CoNb3 [Fm-3m, No. 225] by LDA => volume 15 Å³ per atom
PdPtTe2O6 [P-1] by LDA => volume 14 Å³ per atom
Bi4O4TeS [Cmmm] by r²SCAN (remark: doubtful: the cell and its end members may not have kept one structure) => energy of mixing from Bi2O2Te and Bi2O2S in the I4/mmm structure 20.54 meV/atom
LaKPo2 [P63/mmc, No. 194] by r²SCAN => lowest optical phonon at the zone centre (negative if imaginary) 21.05 cm⁻¹
PbZrHf2Se8 [P3m1, No. 156] by r2SCAN+D3(BJ) => volume 26 Å³ per atom
AgPd2Sc [P4/mmm, No. 123] by TM => calculated band gap 0.0 eV
CsH2N [P1, No. 1] by HSE => calculated smallest direct gap 3.249 eV
SnCuYSe2S [Cc, No. 9], -1.2% biaxial strain in the (100) plane by r2SCAN+rVV10 => calculated band gap 1.4 eV
MgBaSe2 [Cmcm, No. 63] by HSE => energy of formation -1.8 eV per atom
Sn2AuCu2Ag [I4mm, No. 107], +1.8% shear strain between [110] and [001] by HSE => density of states within about 0.2 eV of the Fermi level 0.274 states/eV per atom, energy relative to the unstrained cell 0.168 meV/atom, shear stress 0.206 GPa
CdCu2GeS2Se2 [C2, No. 5] by r²SCAN (remark: without LO-TO splitting) => top optical phonon 354 cm⁻¹
HfZnCu2Se4 [I-4, No. 82] by r2SCAN+SOC (remark: doubtful) => hole mass (harmonic mean over directions) 0.773 m_e
ordered La3N2Se0.5S0.5 [C2/m, No. 12] by MACE-MPA-0 (machine-learned potential) => volume 21 Å³ per atom
Al2Se5 [I4/m, No. 87] by r²SCAN => energy of formation -0.7 eV per atom
YLa2F3At6 [Cm, No. 8] by r2SCAN+D3(BJ) => density 7.299 g/cm³, mean distance to the nearest neighbour 2.856 Å, lattice constant a 7.361 Å, lattice constant b 12.75 Å, lattice constant c 8.521 Å, β of the conventional cell 106.7 °
Ga3Sr3Ge2SbO14 [P321, No. 150], +1.5% biaxial strain in the (0001) plane by r²SCAN => static permittivity 13
ordered Mg0.25Cd0.25Zn0.5Te [Cm, No. 8] by r²SCAN => hole mass (harmonic mean over directions) 0.292 m_e, highest zone-centre vibration of the computed cell 260.9 cm⁻¹
NbWHfC3 [I4mm, No. 107] by GGA-PBEsol => volume 11 Å³ per atom
AgAcOSe [P4/nmm, No. 129], +0.5% biaxial strain in the (110) plane by HISS => calculated smallest direct gap 2.379 eV
ordered TiPtS3Te0.5Se0.5 [Cm, No. 8] by r2SCAN+D3(BJ) (remark: doubtful: the gap is so narrow that the bands may be inverted) => hole mass (harmonic mean over directions) 0.682 m_e
Ga3Ru2 [I4/mmm, No. 139], +1.5% uniaxial strain along [100] by rev-vdW-DF2 => density of states within about 0.2 eV of the Fermi level 0.432 states/eV per atom, energy relative to the unstrained cell 2.001 meV/atom, uniaxial stress, positive in tension 3.135 GPa
beryllium selenate [I-4, No. 82] by TASK => mean electron mass 1.10 electron masses
SnLiCsBr6 [P312, No. 149] by HSE => calculated band gap 3.2 eV
magnesium sulfate [Cmcm, No. 63] by GGA-PBEsol => calculated band gap 5.6 eV
ScBa2O3F [P4/nmm, No. 129], -2.4% uniaxial strain along [001], other dimensions held by r²SCAN (remark: without LO-TO splitting) => top optical phonon 614 cm⁻¹
Sn2CdPbSe4 [C2/m, No. 12] by r²SCAN => lowest optical phonon at the zone centre (negative if imaginary) 26.70 cm⁻¹
Rb5InC2O6F2 [Pm] by SevenNet-l3i5 (machine-learned potential) (remark: without LO-TO splitting) => top optical phonon 1440 cm⁻¹
TaMoRu3Ag3 [P-6m2] by rev-vdW-DF2 => density of states within about 0.2 eV of the Fermi level 0.838 states/eV per atom
anatase hafnium oxide [I41/amd, No. 141] by LAK (remark: doubtful: it includes the strain energy of another functional's geometry) => energy relative to the Pca21 structure -25.24 meV/atom
Zr2TaC3 [Immm] by PET-MAD-S 1.6 (machine-learned potential) => energy of formation -1.0 eV per atom
beta-molybdenum digermanide [I4/mmm, No. 139] by HSE (remark: without LO-TO splitting) => top optical phonon 279 cm⁻¹
BaSrCa2P2O [I4mm], +1% uniaxial strain along [001] by GGA-PBEsol => energy relative to the unstrained cell 0.620 meV/atom, uniaxial stress, positive in tension 0.815 GPa